Computed values

HSE06 hybrid DFT run on HgC4N3H5Cl2 (space group P21/m), (011) surface, ending in half a plane of Hg over H, from the bulk band edges finished: conduction band minimum below the vacuum level = 3.20 eV
r2SCAN+rVV10 run on Mo2Se3S (space group P3m1, #156), small electron polaron (remark: no self-trapped carrier was found) finished: E_trap = 0.00 eV
r2SCAN with HSE06 band edges run on NASICON-type BaZr4(PO4)6, antisite zirconium on the barium sublattice (remark: further charges may be stable) finished: (+/2+) charge transition level above the VBM = 3.64 eV, (+/2+) charge transition level below the CBM = 2.79 eV, (0/+) charge transition level above the VBM = 4.36 eV, (0/+) charge transition level below the CBM = 2.07 eV, (-/0) charge transition level above the VBM = 5.81 eV, (-/0) charge transition level below the CBM = 0.62 eV
r2SCAN+rVV10 with HSE06 band edges run on MgCd2Se2S (space group Cmc21, #36), aluminum-for-magnesium substitution finished: (0/+) charge transition level above the VBM = 2.43 eV, (0/+) charge transition level below the CBM = 0.04 eV
r2SCAN meta-GGA run on hafnium zirconium carbide (Hf2ZrC3) (space group P-3m1, #164), (10-10) facet, half a plane of ZrC termination above HfC finished: surface formation energy = 3.48 J m⁻²
r2SCAN meta-GGA run on calcium iridium phosphide (CaIr2P2) (space group P3221, #154), (10-11) facet, Ir termination above P finished: vacuum work function = 4.47 eV
HSE06 hybrid DFT run on Pb0.257Ge0.743Te (space group R3m, #160), random solid solution finished: computed E_g (direct) = 1.16 eV, computed band gap bowing parameter = -0.31 eV
r2SCAN meta-GGA run on InO (space group I4/mmm), (100) surface, ending in InO over InO finished: isotropic part of the surface stress tensor (positive for tension) = 1.2 N/m
r2SCAN meta-GGA run on calcium palladium fluoride (CaPdF6) (space group R-3, #148), neutral vacancy on the fluorine sublattice, F-rich regime finished: unrelaxed defect formation energy = 3.30 eV, change in total magnetic moment = 1 μB
HSE06 hybrid DFT run on silver zinc indium telluride (AgZnInTe3) (space group Cm, #8), vacancy on the tellurium sublattice, 2a (0.49, 0, 0.25) (remark: further charges may be stable) finished: (0/2+) charge transition level above the VBM = 0.16 eV, (0/2+) charge transition level below the CBM = 0.86 eV
r2SCAN meta-GGA run on (110)-oriented Ba2ZnO2F2 surface (space group I4/mmm, #139), half a plane of O termination above Ba2ZnF2, from the bulk band edges finished: conduction band minimum below the vacuum level = 1.92 eV
r2SCAN+rVV10 with HSE06 band edges run on cesium silver hafnium telluride (CsAgHfTe3) (space group P21/m, #11), interstitial hydrogen, under the most favorable growth conditions for the defect (remark: further charges may be stable) finished: midgap formation energy = 1.49 eV